Simulation summary

According to RPBE ΔSCF on r2SCAN+rVV10 geometries, a surface Ta atom (bonded to 5 N, and to F of the adsorbate; 0.5 Å below the adsorbate-free surface's top heavy atom; one of 3 alike) beside reacted hexafluorobutadiene (split into C4F2 (on N and Ta) and 4 × F (on Ta)) on distorted, bare (100) slab of cubic TaN (0.65 nm⁻² coverage) (remark: its lab check passed, but had no case like this; the thin slab distorts; the surface is metastable, as it has a lower form; the slab is probably too thin, so it may be 0.4 eV off; other products may be lower) has a core-level Ta 4f7/2 binding-energy shift (relative to the substrate's own line) of 0.15 eV.